DFT results

Task: estimate the r²SCAN+rVV10 result for the SnS-type monolayer PbGeS₂ with Ge and S in the upper half and Pb and S in the lower half (uniform P reversal with clamped lattice, s the all-atom path length) (remark: not checked against measurements).
Answer: energy at s = 0.98 Å relative to the initial state 84.5 meV per 4-atom cell, energy at s = 1.11 Å relative to the initial state 27.5 meV per 4-atom cell and energy at s = 1.25 Å relative to the initial state 0.1 meV per 4-atom cell